Simulation summary

At the r²SCAN+rVV10 on rev-vdW-DF2 geometries level, an ordered monolayer of the carboxylic acid C13H26O2 (R-COOH → RCOO* + H*, R = dodecyl, H* on a surface anion) on adsorbate-free hexagonal-phase La2O3(0001) (remark: this kind of calculation missed its lab check; at one density or more, includes a rearrangement of the surface) shows a packing density with the lowest energy per molecule among 2.99, 3.74 and 4.99 of 3.74 molecules/nm².

According to rev-vdW-DF2, an ordered monolayer of the phosphonic acid C6H7O3P (R-PO(OH)2 → RPO3H* + H*, R = phenyl, H* on a surface anion) on bare (100) surface of MgO (remark: this kind of calculation missed its lab check; at one density or more, protons moved, so the layer isn't quite the equation's product; at one density or more, the molecules pull a cation off the surface, and may etch it) has a packing density with the lowest energy per molecule among 3.25, 3.79 and 4.55 of 4.55 molecules/nm².

According to rev-vdW-DF2, an ordered monolayer of the carboxylic acid C8H8O2 (R-COOH → RCOO* + H*, R = benzyl, H* on a surface anion) on uncoated rutile-phase SnO2(110) (remark: this kind of calculation missed its lab check; sensitive to the slab's thickness; at one density or more, not every molecule is bonded to the surface; at one density or more, protons moved, so the layer isn't quite the equation's product) has a packing density with the lowest energy per molecule among 2.33, 3.11 and 4.66 of 2.33 molecules/nm².

At the r²SCAN+rVV10 on rev-vdW-DF2 geometries level, an ordered monolayer of the phosphonic acid C11H26NO3P (R-PO(OH)2 → RPO3H* + ½ H2, R = 11-aminoundecyl) on clean Rh(111) (remark: this kind of calculation missed its lab check) shows a packing density with the lowest energy per molecule among 3.22, 4.02 and 4.6 of 4.02 molecules/nm².

At the rev-vdW-DF2 level, an ordered monolayer of the amine C8H19N (R-NH2 → RNH2*, R = octyl) on bare tetragonal SrTiO3(001), TiO2-ended (remark: this kind of calculation missed its lab check) shows an energetically most favourable coverage on a per-molecule basis, of 3.3 and 4.95 of 3.30 molecules/nm².

According to r²SCAN+rVV10 on rev-vdW-DF2 geometries, an ordered monolayer of the amine C10H6F17N (R-NH2 → RNH2*, R = 1H,1H,2H,2H-perfluorodecyl) on bare monoclinic ZrO2(-111) (remark: this kind of calculation missed its lab check) has an energetically most favourable coverage on a per-molecule basis, of 2.25 and 3.38 of 2.25 molecules/nm².

According to optB88-vdW on rev-vdW-DF2 geometries, an ordered monolayer of the thiol C12H23F3S (R-SH → RS* + H*, R = 12,12,12-trifluorododecyl, H* on a surface anion) on wurtzite ZnO, clean (10-10) surface (remark: this kind of calculation missed its lab check) has a packing density with the lowest energy per molecule among 2.39, 2.98 and 3.98 of 2.98 molecules/nm².

At the BEEF-vdW on rev-vdW-DF2 geometries level, an ordered monolayer of the thiol C18H38S (R-SH → RS* + ½ H2, R = octadecyl) on bare θ-TaN(0001), ending in Ta (remark: this kind of calculation missed its lab check) shows a packing density with the lowest energy per molecule among 3.84, 4.48 and 5.38 of 3.84 molecules/nm².

According to rev-vdW-DF2, an ordered monolayer of the carboxylic acid C19H38O2 (R-COOH → RCOO* + H*, R = octadecyl, H* on a surface anion) on uncoated rutile-phase TiO2(110) (remark: this kind of calculation missed its lab check; sensitive to the slab's thickness; at one density or more, not every molecule is bonded to the surface; at one density or more, protons moved, so the layer isn't quite the equation's product) has a packing density with the lowest energy per molecule among 2.61, 3.49 and 5.23 of 2.61 molecules/nm².

According to rev-vdW-DF2, an ordered monolayer of the silanetriol C6H8O3Si (O-H* + R-Si(OH)3 → O-Si(OH)2R* + H2O, R = phenyl) on (0001) face of 4H-SiC fully covered with OH, one on each surface Si atom (remark: this kind of calculation missed its lab check; on the hexagonally stacked one of this polytype's two terraces; the silanes aren't cross-linked) has a packing density with the lowest energy per molecule among 3.49, 4.07 and 4.88 of 3.49 molecules/nm².

According to BEEF-vdW on rev-vdW-DF2 geometries, an ordered monolayer of the carboxylic acid C7H6O2 (R-COOH → RCOO* + ½ H2, R = phenyl) on clean Ti(0001) (remark: this kind of calculation missed its lab check; r2SCAN+rVV10's magnetism here may be an artefact; at one density or more, a carboxylate has bent over, and binds through its carbon too; at one density or more, without spin, though the layer may be magnetic) has a packing density with the lowest energy per molecule among 3.37, 3.85 and 4.49 of 3.37 molecules/nm².

At the rev-vdW-DF2 level, an ordered monolayer of the phosphonic acid C11H26NO3P (R-PO(OH)2 → RPO3H* + H*, R = 11-aminoundecyl, H* on a surface anion) on clean (001) surface of monoclinic HfO2 (remark: this kind of calculation missed its lab check; at one density or more, protons moved, so the layer isn't quite the equation's product; at one density or more, includes a rearrangement of the surface) shows an energetically most favourable coverage on a per-molecule basis, of 2.53 and 3.79 of 2.53 molecules/nm².

At the optB88-vdW on rev-vdW-DF2 geometries level, an ordered monolayer of the amine C8H19N (R-NH2 → RNH2*, R = octyl) on bare NiAl(110) (remark: this kind of calculation missed its lab check) shows an energetically most favourable coverage on a per-molecule basis, of 3.46 and 4.33 of 3.46 molecules/nm².

At the r²SCAN+rVV10 on rev-vdW-DF2 geometries level, an ordered monolayer of the amine C10H6F17N (R-NH2 → RNH2*, R = 1H,1H,2H,2H-perfluorodecyl) on clean Ir(111) (remark: this kind of calculation missed its lab check) shows a packing density with the lowest energy per molecule among 2.24, 2.62 and 3.14 of 2.24 molecules/nm².

At the rev-vdW-DF2 level, an ordered monolayer of the aminosilane C12H29NSi (O-H* + R-SiMe2(NMe2) → O-SiMe2R* + HNMe2, R = octyl) on hydroxylated α-Al2O3(1-102), with 4.1 terminal OH and 4.1 bridging OH per nm² (remark: this kind of calculation missed its lab check) shows an energetically most favourable coverage on a per-molecule basis, of 2.05 and 2.74 of 2.05 molecules/nm².

According to rev-vdW-DF2, an ordered monolayer of the silanetriol C7H10O3Si (O-H* + R-Si(OH)3 → O-Si(OH)2R* + H2O, R = benzyl) on β-Si3N4(0001) with 6.0 OH and 6.0 NH per nm² (remark: this kind of calculation missed its lab check; the silanes aren't cross-linked) has an energetically most favourable coverage on a per-molecule basis, of 2 and 4 of 2.00 molecules/nm².

According to BEEF-vdW on rev-vdW-DF2 geometries, an ordered monolayer of the alkyne C8H6 (R-C≡CH → RCC* + ½ H2, R = phenyl) on clean Au(111) (remark: this kind of calculation missed its lab check; without the herringbone reconstruction) has a packing density with the lowest energy per molecule among 3.43, 3.92 and 4.58 of 4.58 molecules/nm².

At the BEEF-vdW on rev-vdW-DF2 geometries level, an ordered monolayer of the amine C6H7N (R-NH2 → RNH2*, R = phenyl) on clean Ta(110) (remark: this kind of calculation missed its lab check; at one density or more, not every molecule is bonded to the surface; at one density or more, a ring has leant over, and binds through its carbons) shows a packing density with the lowest energy per molecule among 3.72, 4.35 and 5.21 of 4.35 molecules/nm².

According to BEEF-vdW on rev-vdW-DF2 geometries, an ordered monolayer of the amine C4H11N (R-NH2 → RNH2*, R = butyl) on clean Ni(111) (remark: this kind of calculation missed its lab check) has a packing density with the lowest energy per molecule among 3.85, 4.81 and 5.5 of 3.85 molecules/nm².

According to rev-vdW-DF2, an ordered monolayer of the thiol C12H10S (R-SH → RS* + ½ H2, R = biphenyl-4-yl) on clean Co(0001) (remark: this kind of calculation missed its lab check) has a packing density with the lowest energy per molecule among 3.17, 3.81 and 4.76 of 3.17 molecules/nm².

According to BEEF-vdW on rev-vdW-DF2 geometries, an ordered monolayer of the thiol C11H24S (R-SH → RS* + ½ H2, R = undecyl) on bare (110) surface of RuAl (remark: this kind of calculation missed its lab check; r2SCAN+rVV10's magnetism here may be an artefact) has a packing density with the lowest energy per molecule among 3.19, 3.99 and 5.32 of 3.19 molecules/nm².

According to rev-vdW-DF2, an ordered monolayer of the thiol C8H18S (R-SH → RS* + ½ H2, R = octyl) on bare (100) surface of TiN (remark: this kind of calculation missed its lab check) has a packing density with the lowest energy per molecule among 3.2, 3.74 and 4.48 of 3.20 molecules/nm².

At the rev-vdW-DF2 level, an ordered monolayer of C6H6O (R-OH → RO* + H*, R = phenyl, H* on a surface anion) on bare β-Ga2O3(010) (remark: this kind of calculation missed its lab check; at one density or more, includes a rearrangement of the surface) shows a packing density with the lowest energy per molecule among 1.46, 2.91 and 4.37 of 1.46 molecules/nm².

According to optB88-vdW on rev-vdW-DF2 geometries, an ordered monolayer of the phosphonic acid C12H27O3P (R-PO(OH)2 → RPO3H* + H*, R = dodecyl, H* on a surface anion) on uncoated rutile-phase GeO2(110) (remark: this kind of calculation missed its lab check; sensitive to the slab's thickness; at one density or more, not every molecule is bonded to the surface; at one density or more, a proton has passed between the heads, so the equation gives their average form) has a packing density with the lowest energy per molecule among 2.8, 3.74 and 4.2 of 2.80 molecules/nm².

According to BEEF-vdW on rev-vdW-DF2 geometries, an ordered monolayer of the phosphonic acid C18H39O3P (R-PO(OH)2 → RPO3* + H2, R = octadecyl) on clean Al(111) (remark: this kind of calculation missed its lab check; at one density or more, the molecules pull a cation off the surface, and may etch it) has a packing density with the lowest energy per molecule among 3.63, 4.15 and 4.84 of 4.84 molecules/nm².

According to rev-vdW-DF2, an ordered monolayer of the amine C18H39N (R-NH2 → RNH2*, R = octadecyl) on bare tetragonal W2N(001), of the β-Mo2N type (remark: this kind of calculation missed its lab check) has an energetically most favourable coverage on a per-molecule basis, of 3.64 and 5.46 of 3.64 molecules/nm².